Calculated properties

r2SCAN meta-GGA predicts that the Pd₆KSe₂(001) surface (P4/mmm) has a work function Φ of 1.63 eV.

r2SCAN meta-GGA predicts that NiFe₁₅P₆₄ (C2) has a formation energy of -0.31 eV per atom.

r2SCAN meta-GGA gives Ru₂YSi₂ (I4/mmm) a density of 6.97 g/cm^3, an E_hull (compound itself excluded from the hull) of -172 meV per atom, a cohesive energy of 6.18 eV per atom and a DOS at EF of 0.42 per eV per atom.

r²SCAN+rVV10 gives ZrAsSe (Immm) a density of 6.65 g/cm^3, an E_hull (compound itself excluded from the hull) of -26 meV per atom, a cohesive energy of 5.22 eV per atom and a DOS at EF of 0.13 per eV per atom.

the study of a defect (r²SCAN, along one configuration coordinate) predicts that the point defect Ni_In in bixbyite In₂O₃ (Ia3̄) has a defect luminescence FWHM at room temperature of 0.51 eV and a total Huang-Rhys (HR) factor of the defect centre of 14.3.

r2SCAN meta-GGA predicts that CdGdCsS₃ (Cmcm) has a net spin moment of 0.00 μB/atom.

r²SCAN+D4 gives CdI2-type ZrTe₂ an E_exf of 16.1 meV/Å^2 and an E_exf (no vdW term) of 6.02 meV/Å^2.

r²SCAN+rVV10 gives the (010) surface of BaSrBi3 (Pnna) a surface energy γ of 0.57 J m-2.

r²SCANh predicts that TiGa₇La₂₄O₄₈ (Cm) (remark: the magnetic order is undecided) has a largest local moment of 0.56 Bohr magnetons and a magnetisation μ0M of 0.01 T.

r²SCAN, quasi-harmonic to first order gives MoMg₃O₆ (R3) a r²SCAN orientation-averaged coefficient of linear thermal expansion at room temperature of 9.6 ppm/K, a linear thermal expansivity α averaged from 300 K to 1000 K using the r2SCAN meta-GGA of 11.4 ppm/K, an average Grüneisen parameter at room temperature (r2SCAN) of 1.42 and an isochoric temperature derivative of pressure at room temperature from r2SCAN of 4.12 MPa/K.

r²SCANh predicts that In₂₆AsN₂₇ (F4̄3m) has a net spin moment of 0.00 μB/atom.

r2SCAN meta-GGA predicts that Ni5GeAs (P4/mmm) has a net spin moment of 0.00 μB/atom.

r²SCAN+rVV10 gives Hg₂SiS₄ (I4̄2m) a net spin moment of 0.00 μB/atom.

r2SCAN meta-GGA predicts that WSn₇Zn₈Cu₁₆S₃₂ (I4̄) has a density of 4.72 g/cm^3, an E_hull (compound itself excluded from the hull) of 32 meV per atom and a cohesive energy of 3.67 eV per atom.

r²SCAN+rVV10 predicts that the LiKTe(001) surface (P4/nmm) has a semilocal EA of -0.21 eV and an ionization potential (semilocal DFT) of 3.19 eV.

optB86b-vdW predicts that ZrNCl (R-3m) has a density of 4.49 g/cm^3 and an E_hull (compound itself excluded from the hull) of -179 meV per atom.